DFT results

Crystal  Symmetry  System  Method  Remark  Net p spin on the atom (in its PAW sphere) [electrons]
corundum (Al2O3)  -  Au interstitial defect (Au_{i}), charge 0, spin 1/2, about C1 symmetry, nucleus: O with 3 Al at 1.80 to 1.90 Å and 1 Au at 2.19 Å, 2.19 Å from the atom with the most spin  HSE  this charge is never the stable one  0.104
β-Ga2O3  -  Li–Fe complex (Li_{i}–Fe_{Ga}), charge +1, spin 5/2, on the Ga site with 6 O at a mean 2.00 Å, about C1 symmetry, nucleus: O with 2 Ga at 1.84 Å and 1 Fe at 1.95 Å, 1.95 Å from the atom with the most spin  HSE  -  0.087
monoclinic HfO2  P21/c  In on Hf's site next to interstitial Li, charge +1, spin 1/2, about C1 symmetry, nucleus: O with 3 Hf at 2.04 to 2.12 Å, 2.78 Å from the atom with the most spin  HSE  -  0.026